Simulation summary

[DFT-r2SCAN] ordered Ba0.5Sr0.5ZrO3 in P4/mmm, #123, at 6 GPa: ΔV/V0 = -3.323 %
[DFT-PBEsol] AlFeLa2O6 in R-3, #148, +3% biaxial strain in the (0001) plane: V/N = 11 A^3/atom
[DFT-PBEsol] ordered Hf0.75Ti0.25S2, two-dimensional structure, -2% biaxial strain in its plane (remark: without LO-TO splitting): highest optical phonon frequency at Γ = 360 cm-1
[PET-OMat-S (machine-learned potential)] GaSc2N3 in Immm, #71: lowest q = 0 optical phonon frequency ν_opt (minus sign if imaginary) = 56.68 cm-1
[DFT-PBEsol] PtCo2Si6 in P-3m1, #164: V/N = 14 A^3/atom
[DFT-PBE] HfSnSe4 in P-4m2 (remark: doubtful: it includes the strain energy of another functional's geometry): formation energy per atom = -0.6 eV per atom
[PET-MAD-S 1.6+D3(BJ) (machine-learned potential)] Zr2HfS6 in P-3m1, #164: compression modulus = 38 GPa
[DFT-PBE] SiC7 in P-43m, #215, +1% biaxial strain in the (001) plane: computed Eg (direct) = 2.661 eV